| compound | symmetry | method | magnetic moment [μB/atom] |
|---|---|---|---|
| TiTa3N6 | Cmm2 | r²SCAN | 0.0 |
| GeTcO4 | I41md | r²SCAN | 0.0 |
| Sr2HgTl | Fm-3m | r2SCAN+rVV10 | 0.0 |
| Ba2HfNbTe6 | Cm | r²SCAN | 0.0 |